M-phase (P21/c) HfO2 (-111) film with 6 layers of metal ions and vacuum on both sides, bare, doped with 1 Ca for Hf and 1 O vacancy per 44 Å² cell, dopants in the second cation layer | LDA on r2SCAN+rVV10 geometries (remark: not checked against measurements) | solution energy (taking up rock-salt CaO and giving off monoclinic HfO2) 1.172 eV per Ca | change in vacuum-level discontinuity on dopant incorporation (surface near the dopants minus remote surface) -0.36 eV